MACE-MPA-0 (machine-learned potential) predicts that Sc5InN6 (space group P2/m) (+1% uniaxial strain along [010]) has a lowest zone-center optical phonon frequency (negative if imaginary) of 117.9 cm⁻¹.
DFT-PBE gives TaP (space group P-6m2) a lowest zone-center optical phonon frequency (negative if imaginary) of 329.5 cm⁻¹.
GFN1-xTB (tight binding) gives Ga4PAs2Sb (space group R3m, rhombohedral) a lowest zone-center optical phonon frequency (negative if imaginary) of 27.87 cm⁻¹.
PET-OMAD-S (machine-learned potential) predicts that ZrSi3C2Ge2 (space group P3m1) has a lowest zone-center optical phonon frequency (negative if imaginary) of -80.47 cm⁻¹.
DFT-PBE gives BaCdOS (space group R3m, rhombohedral) a lowest zone-center optical phonon frequency (negative if imaginary) of 25.83 cm⁻¹, an orientationally averaged electronic relative permittivity ε_r,∞ of 5.969 and a long-wavelength index of refraction (isotropic average) of 2.443.
DFT-PBE gives MgSnZn2O4 (space group P-42m, tetragonal) (at 4 GPa) a lowest zone-center optical phonon frequency (negative if imaginary) of 97.38 cm⁻¹.
rigid-ion Morse (force field) gives Ca2ZrTiO6 (space group P4mm, tetragonal) (remark: doubtful: it relaxed to a cell whose proportions differ from the given one's by over 8%) a lowest zone-center optical phonon frequency (negative if imaginary) of -36.30 cm⁻¹.
DFT-PBEsol predicts that Ba2TiNbO6 (space group P4/mmm) has a lowest zone-center optical phonon frequency (negative if imaginary) of 105.0 cm⁻¹.
PET-OMat-S+D3(BJ) (machine-learned potential) gives Sc4YAl2N7 (space group R3m, rhombohedral) a lowest zone-center optical phonon frequency (negative if imaginary) of 88.64 cm⁻¹.
DFT-r2SCAN gives NiAl7 (space group I4/mmm, tetragonal) a lowest zone-center optical phonon frequency (negative if imaginary) of 91.81 cm⁻¹.
DFT-PBE predicts that GeSiO4 (space group Cmmm, orthorhombic) (+1% uniaxial strain along [010]) has a lowest zone-center optical phonon frequency (negative if imaginary) of 184.8 cm⁻¹ and an orientationally averaged electronic relative permittivity ε_r,∞ of 3.962.
DFT-PBEsol gives Ga2NAs (space group P-4m2) (+3.38% shear strain between [100] and [001]) a lowest zone-center optical phonon frequency (negative if imaginary) of 100.3 cm⁻¹.